substrate-free ZrO2 film 6 cation layers thick, cut parallel to the (100) plane of the antipolar Pbca crystal, indexed on a 10.1 × 5.3 × 5.1 Å cell, with 2 H2O taken up on each face per 27 Å² cell by one-shot HSE06 on r2SCAN+rVV10 orbitals and geometries (remark: this method missed its lab check; sensitive to the arrangement of H; the k-mesh can miss a band edge) → average bulk-referenced IP of the two surfaces 8.08 eV
t-HfO2 (100) slab in vacuum (P42/nmc, 8 cation layers), indexed on a 3.6 × 3.6 × 5.2 Å cell, with 3 HF taken up on each face per 37 Å² cell by r2SCAN+rVV10 (remark: not checked against measurements; it may have no barrier to the lower form; sensitive to the arrangement of H; only metastable; the k-mesh can miss a band edge) → ionization energy averaged over both surfaces 7.74 eV, mean of the top- and bottom-surface EAs 2.63 eV, theoretical E_g (counting any surface states) 5.11 eV
a free-standing (101) film of 4 cation layers cut from polar orthorhombic (Pca21) Hf0.5Zr0.5O2, polar axis c, Hf and Zr in alternate planes, with 3 H2O taken up on each face and 1 × (H⁺ taken off on the positive face and H⁺ added on the negative face) per 37 Å² cell by r2SCAN+rVV10 (remark: the same calculation in HSE06 missed its lab check; sensitive to the arrangement of H; the k-mesh can miss a band edge) → bulk-based ionization potential (IP) of the positive polar face 6.80 eV, ionization energy from the bulk VBM at the negative polar surface 5.67 eV